r2SCAN+U+rVV10 predicts that TlMnVBr6 (C2) has a m$_{e}$* (DOS) of 1.6 m_0, a conduction-band effective DOS at 300 K of 5.3e+19 per cm³, an energy separation to the next conduction band of the same spin of 1.20 eV, a ΔE from CBM to opposite-spin CBM of 1.33 eV, a m$_{h}$ of 1.2 m_0 and a valence-band density-of-states effective mass of 1.1 m_0.